With ωB97M-V//ωB97X-D3(BJ), we obtain for gaseous Ni(OH)(hfac) (name: (hexafluoroacetylacetonato)(hydroxo)nickel) an anion relaxation energy (E_relaxed − E_neutral geometry) of -0.28 eV.